First-principles data

crystal & symmetry & system & method & remark & result \\
\hline
Ti$_{2}$AlC & No. 194 & B interstitial (B$_{i}$), lowest-energy site, B coordinated by 3 Al & r²SCAN & - & net Bader charge of boron -2.58 e; volume of the B atom's Bader basin 20.7 Å3 \\
amorphous InGaZnO$_{4}$ with 6.9 OH groups/nm² & - & B atom (in B2H5; bonded to 4 H and B) of reacted B2H6 (split into B2H5 (on O) and H (on Ga)), areal coverage of 0.86 per square nanometer & r2SCAN on r2SCAN+rVV10 geometries & one small patch, and a learned potential made the glass; the surface is metastable, as it has a lower form; other products may be lower & B Bader charge (ground state) 1.79 e; B Bader charge (core-hole state, incl. hole charge) -0.12 e; adsorbate Bader electron gain in the core-hole state (overstates charge transfer) 0.19 \\
Si(111) surface with each topmost Si atom capped by one CH$_{3}$ & - & B atom (in BF2; bonded to 2 F, and to C of the surface) of reacted BF3 (split into CH3BF2 (with CH3 from the slab, with no bond to the surface) and F (on Si)), areal coverage of 0.87 per square nanometer & r2SCAN on r2SCAN+rVV10 geometries & other products may be lower; less sure, as electrons probably drifted into a level that the hole pulls down & B Bader charge (core-hole state, incl. hole charge) 1.55 e; adsorbate Bader electron gain in the core-hole state (overstates charge transfer) 1.21 \\
GaSb (gallium antimonide) & No. 216 & B substituting for Ga at an intrinsic stacking fault (ISF) on (111), net charge 0 e & r²SCAN & - & net atomic charge of B from Bader analysis, site nearest the fault plane -0.33 e; shortest interatomic distance from B at the site adjacent to the fault plane (closest site) 2.366 Å; boron Bader net charge away from the fault (bulk-like site) -0.33 e; B nearest-neighbour distance far from the fault plane 2.371 Å; relaxation volume Ω$_{rel}$ in the bulk-like region distant from the fault -25.2 Å3 \\
Rh (rhodium) & No. 225 & bound vacancy–boron pair, B at a site neighboring 5 Rh & r²SCAN & - & net Bader charge of boron 0.31 e; volume of the B atom's Bader basin 7.8 Å3 \\
TiAl (titanium aluminide) & No. 123 & B interstitial (B$_{i}$), ground-state configuration, B adjacent to 2 Al and 4 Ti & r²SCAN & run without spin, though r2SCAN would give the crystal moments & net Bader charge of boron -2.69 e; volume of the B atom's Bader basin 16.8 Å3 \\
amorphous Ti$_{42}$C$_{17}$N$_{41}$ with one added B atom & - & initially placed in the largest voids and relaxed, averaged over sites & r²SCAN & a learned potential made the glass & Bader effective charge of B at its stable site, positive for electron loss 1.96 e; atoms-in-molecules (AIM) volume of B at its stable site 3.2 Å3; B magmom, relaxed site 0.0 μ_B; d$_{min}$(B–X) at rest, X = any neighbouring atom 1.46 Å \\
β-Si$_{3}$N$_{4}$(0001) surface with 6.0 NH$_{2}$ and 6.0 NH groups per nm² & - & B atom (bonded to 3 H, and to N of the surface) of intact adsorbed BH3, areal coverage of 0.67 per square nanometer & r2SCAN on r2SCAN+rVV10 geometries & - & B Bader charge (ground state) 1.85 e; B Bader charge (core-hole state, incl. hole charge) 0.18 e; adsorbate Bader electron gain in the core-hole state (overstates charge transfer) 0.48 \\
RhSi (rhodium silicide) & No. 62 & diffusion of interstitial B, highest saddle point for 3D diffusion, B coordinated by 4 Rh and 3 Si, host Si displaced from lattice sites & r²SCAN & - & net Bader charge of boron -0.29 e; volume of the B atom's Bader basin 8.5 Å3 \\
TiAl3 & I4/mmm & B trapped at a vacancy of Al, the lowest of the inequivalent Al sites, B next to 4 Ti and 8 Al & r²SCAN & - & net Bader charge of boron -1.28 e; volume of the B atom's Bader basin 15.8 Å3 \\
cubic boron nitride & - & C–vacancy defect pair (C$_{N}$–V$_{B}$), net charge -2 e & r²SCAN & - & mean Bader charge on 3 B atoms at 1.9 Å from the defect centre 2.12 e; mean Bader charge on 3 N atoms at 2.1 Å from the defect centre -2.14 e; mean Bader charge on 3 B atoms at 2.7 Å from the defect centre 2.20 e; mean Bader charge on 3 N atoms at 3.2 Å from the defect centre -2.15 e; mean Bader charge on 3 B atoms at 3.2 Å from the defect centre 2.20 e \\
amorphous SiO$_{2}$ with 4.1 OH groups/nm² & - & B atom (bonded to 3 H, and to O of the surface) of intact adsorbed BH3, areal coverage of 0.69 per square nanometer & r2SCAN on r2SCAN+rVV10 geometries & one small patch, and a learned potential made the glass; the surface is metastable, as it has a lower form; at best metastable, as a reacted form is lower & B Bader charge (ground state) 1.88 e; B Bader charge (core-hole state, incl. hole charge) 0.23 e; adsorbate Bader electron gain in the core-hole state (overstates charge transfer) 0.33 \\
Ge (germanium) & No. 227 & B_Ge at the (111) CTB, charge state 0, with its electron or hole retained, as under heavy doping & r2SCAN (VASP) & - & net atomic charge of B from Bader analysis, site nearest the fault plane -0.3 e; d$_{min}$(B–Ge) at the site closest to the fault plane 2.155 Å; off-site shift Δr(B) at the site closest to the fault 0.00 Å; boron Bader net charge away from the fault (bulk-like site) -0.3 e; minimum B–Ge distance far from the fault plane 2.149 Å; off-center displacement of B far from the fault 0.00 Å \\
m-hafnium oxide & - & B interstitial (B$_{i}$), charge +3, atom: B with 4 O at 1.43 to 1.52 Å and 3 Hf at 2.36 to 2.56 Å, part of the defect & r²SCAN & - & net Bader charge on B in the ground state 2.34 e \\
Ir(111) with a quarter monolayer of O adsorbed at fcc hollows in a (2×2) pattern & - & B atom (bonded to 3 Cl, and to O of the surface) of intact adsorbed BCl3, areal coverage of 0.98 per square nanometer & r2SCAN on r2SCAN+rVV10 geometries & partly dissociated, with a bond stretched by over 18%; a bond of the surface opens & B Bader charge (ground state) 2.09 e; B Bader charge (core-hole state, incl. hole charge) 1.14 e; adsorbate Bader electron gain in the core-hole state (overstates charge transfer) 0.88 \\
Cu & Fm-3m & cleavage through a sheet of interstitial B in the (111) plane, 4.52 B per nm² or 1 per 4 primitive cells of the plane, neutral cell, cut between atomic planes 2.06 Å apart, with B on the relaxed surface after cleaving & r²SCAN & - & net Bader charge of boron -0.20 e; d$_{min}$(B-Cu) 1.917 Å; vertical position of B with respect to the outermost host atom (positive outward) -1.52 Å \\
an extra B atom in amorphous Ta2N & - & in one cell, at the highest saddle of the easiest endless path, with nearby atoms N 2.13, Ta 2.15, Ta 2.19, Ta 2.26, Ta 2.31, Ta 2.63 Å away & r²SCAN & a learned potential made the glass & QTAIM charge on B -0.96 e; approximate volume change per added B atom 8.5 Å3; greatest distance moved by a host atom (one of the tantalum atoms) 0.63 Å \\
WSi$_{2}$ (tungsten disilicide) & No. 139 & boron on the silicon sublattice at the (110) stacking fault, R = 1/4[1-11] & r²SCAN & - & net atomic charge of B from Bader analysis, site nearest the fault plane -0.54 e; shortest interatomic distance from B at the site adjacent to the fault plane (closest site) 2.393 Å; boron Bader net charge away from the fault (bulk-like site) -0.55 e; B nearest-neighbour distance far from the fault plane 2.376 Å; relaxation volume Ω$_{rel}$ in the bulk-like region distant from the fault -5.0 Å3 \\
CuAl2 & I4/mcm & B migration by the interstitial mechanism, at the highest saddle for diffusion along [001], B next to 4 Al and 2 Cu & r²SCAN & - & net Bader charge of boron -2.31 e; volume of the B atom's Bader basin 17.2 Å3 \\
InAs (indium arsenide) & No. 216 & B substituting for In at an intrinsic stacking fault (ISF) on (111), net charge 0 e & r2SCAN (VASP) & - & net atomic charge of B from Bader analysis, site nearest the fault plane 0.2 e; d$_{min}$(B–As) at the site closest to the fault plane 2.186 Å; off-site shift Δr(B) at the site closest to the fault 0.02 Å; boron Bader net charge away from the fault (bulk-like site) 0.2 e; minimum B–As distance far from the fault plane 2.183 Å; off-center displacement of B far from the fault 0.00 Å \\
an extra B atom in amorphous Ta36Si14N50 & - & relaxed from the largest voids, mean over sites & r²SCAN & a learned potential made the glass & net Bader charge on B at the saddle point of the lowest-barrier jump 1.13 e; B Bader volume in the transition state for the lowest-barrier migration hop 5.9 Å3; m_B at the transition state (TS) of the lowest-barrier hop 0.0 μ_B; distance between B and the closest neighboring atom at the saddle point of the lowest-barrier jump 1.44 Å \\
bare monoclinic-phase ZrO$_{2}$ (-111) substrate & - & B atom (in B2H6; bonded to 4 H, and to Zr of the surface) of reacted B2H6 (rearranged), areal coverage of 0.75 per square nanometer & r2SCAN on r2SCAN+rVV10 geometries & other products may be lower & B Bader charge (ground state) 1.75 e; B Bader charge (core-hole state, incl. hole charge) -0.04 e; adsorbate Bader electron gain in the core-hole state (overstates charge transfer) 0.23 \\
bare W(110) & - & B atom (bonded to 3 Cl, and to 3 W of the surface) of intact adsorbed BCl3, coverage 0.88 per nm² & r2SCAN on r2SCAN+rVV10 geometries & at best metastable, as a reacted form is lower & B Bader charge (ground state) 1.09 e; B Bader charge (core-hole state, incl. hole charge) -0.02 e; adsorbate Bader electron gain in the core-hole state (overstates charge transfer) 0.88 \\
Pt (platinum) & No. 225 & diffusion of interstitial B, highest-energy TS for 3D migration, B neighbors: 4 Pt & r²SCAN & run without spin, though r2SCAN would give the crystal moments & net Bader charge of boron 1.21 e; volume of the B atom's Bader basin 3.9 Å3 \\